Computed values

In2AlP3 (P3m1), +2% (11-20) biaxial strain | PET-OMat-S (machine-learned potential) | strain energy 8.011 meV/atom | mean in-plane stress (negative in compression) 2.586 GPa
LiAgGeS3 (P2_1), +1% (001) biaxial strain | PET-OMat-S (machine-learned potential) | strain energy 0.884 meV/atom | mean in-plane stress (negative in compression) 0.652 GPa
RbCuAlN2 (P-4m2), +1% (001) biaxial strain | PET-OMat-S (machine-learned potential) | strain energy 1.525 meV/atom | mean in-plane stress (negative in compression) 1.428 GPa
GaAl3N4 (P3m1), +0.8% uniaxial strain along [0001] | PET-OMAD-S+D3(BJ) (machine-learned potential) | strain energy 0.670 meV/atom | uniaxial stress σ (positive in tension) 2.614 GPa
Sc2In3Al3N8 (Cmm2), +0.75% shear strain between [100] and [001] | PBE | strain energy 0.200 meV/atom | τ_shear 0.634 GPa
SnSi2Ge3 (I-4m2), [100]–[001] shear strain: +3.6% | revPBE | strain energy 5.178 meV/atom | τ_shear 1.824 GPa
BaSrTi2O6 (P4/mmm), uniaxially strained by +2% along [110] | PBE | strain energy 3.303 meV/atom | uniaxial stress σ (positive in tension) 4.292 GPa
Hf3CN2 (P-3m1), uniaxially strained by -1% along [0001] | PET-OMat-S (machine-learned potential) | strain energy 1.331 meV/atom | uniaxial stress σ (positive in tension) -3.534 GPa
WTe2, 2D form, both in-plane lattice constants changed by +0.8% | SevenNet-0 (machine-learned potential) | strain energy 0.914 meV/atom | mean in-plane 2D stress (positive = tensile) 0.477 N/m
Mg2C (Fm-3m), -3.6% axial strain along [001] at fixed cross-section | PET-MAD-S 1.6+D3(BJ) (machine-learned potential) | strain energy 16.23 meV/atom | uniaxial stress σ (positive in tension) -11.41 GPa
AuSn8Sb (C222), -2.4% biaxial strain in the (001) plane | PET-OMAD-S (machine-learned potential) | strain energy 5.379 meV/atom | mean in-plane stress (negative in compression) -1.345 GPa
Li3Mn3SbO8 (C2/m), +2.4% (001) biaxial strain | MACE-MPA-0 (machine-learned potential) | strain energy 6.787 meV/atom | mean in-plane stress (negative in compression) 3.886 GPa